First-principles data

According to r²SCAN, Mg2PtSi2 (space group C2/m) has a resistivity times mean free path along worst axis of 32.3 ×10⁻¹⁶ Ω m².
According to r²SCAN, γ-lithium orthothiophosphate has an electron density of states mass of 2.2 m_e, an effective density of conduction states at 300 K of 8.4e+19 per cm³, a distance to the next conduction band of 0.03 eV, a hole mass of 1.8 m_e, a hole density of states mass of 1.8 m_e and an effective density of valence states at 300 K of 6e+19 per cm³.
According to r²SCAN, HfPd12Cu6 (space group R-3) has a volume of 14.2 Å³ per atom.
According to HSE, F$_{8}$Na$_{2}$Rh (space group No. 12) has a calculated band gap of 2.16 eV.